DFT results

formula  case  functional  remark  E − [0.125 E(rutile TiO₂) + 0.875 E(rutile GeO₂)] [meV per formula unit]
rutile-type TiO₂ with 7 Ge substituted for Ti per 8 formula units  one quasi-random realization, no residual stress  DFT (LDA)  not checked against measurements  40.3